Formula; Space group; Method; Volume [Å³ per atom]
ZnAl2SiO6; R3; BLYP; 9
Ru2Ti; Cmcm; MACE-MPA-0 (machine-learned potential); 14
LiAuP2; Cm; AM05; 19
VTaCu6S8; P-4m2; PET-OMat-S (machine-learned potential); 20